* CdTe (Cm): DFT-r2SCAN ω_max(Γ) of the simulation cell 150.1 cm-1
* CsKAsH (P3m1), on the lattice of CsKPH: DFT-HSE06 (remark: without LO-TO splitting) highest-frequency Γ mode without LO–TO splitting 1969 cm-1
* YBaF5 (P4/mmm), biaxial ε∥ = -2.25%, (001) plane: DFT-HSE06 computed E_gap 8.66 eV
* Po3TeSe8 (C2): PET-MAD-S 1.6+D3(BJ) (machine-learned potential) Voigt–Reuss–Hill shear modulus 8.93 GPa, aggregate Young's modulus Y (VRH) 23.47 GPa, ω_max(Γ) of the simulation cell 198.2 cm-1, formation energy referenced to the C2 phases of TeSe2 and PoSe2 3.243 meV/atom, VRH Poisson's ratio 0.315
* BaMg2Ag3 (P6/mmm): DFT-HSE06 volume per atom 24.7 Å3/atom
* YLiS2 (I4_1/amd): DFT-PBEsol volume per atom 19.8 Å3/atom
* NiZnP (F-43m): WC electronic DOS in a window of about ±0.2 eV centered on the Fermi energy 0.511 states/eV per atom, average Fermi velocity 5.847 10⁵ m/s
* TlCs4Cl5 (I4): DFT-r2SCAN lowest zone-center optical phonon frequency (negative if imaginary) 32.34 cm-1, direction-averaged optical dielectric constant 2.559, static refractive index n(0) averaged over directions 1.600, ne − no -0.001
* TlSbF6 (C2/m): sX-LDA computed E_gap 4.86 eV
* Ga4Ti2Zr (I4/mmm): AM05 formation enthalpy -0.59 eV atom⁻¹
* SrZn3Al (I4mm): DFT-HSE06 compression modulus 50 GPa
* TiPd (Pmma), on the lattice of TiAg: DFT-r2SCAN electronic DOS in a window of about ±0.2 eV centered on the Fermi energy 1.149 states/eV per atom, average Fermi velocity 2.796 10⁵ m/s
* Ni3MgS4 (P-43m), using the MnNi3S4 cell parameters: r²SCAN+rVV10 electronic DOS in a window of about ±0.2 eV centered on the Fermi energy 0.762 states/eV per atom
* AlGaIn4NP5 (Cm): PET-MAD-S 1.6 (machine-learned potential) ω_max(Γ) of the simulation cell 489.5 cm-1
* In2AuIr (Pmmm): DFT-r2SCAN D_calc 14.07 g/cm³, average nearest-neighbor distance ⟨dNN⟩ 2.855 Å, lattice parameter a 3.102 Å, cell parameter along the b axis 3.104 Å, cell parameter along the c axis 7.586 Å, mean Au-site bond distance (CN = 14) 3.141 Å
* Li2KAs (R-3m): MS2 computed min. direct gap 0.870 eV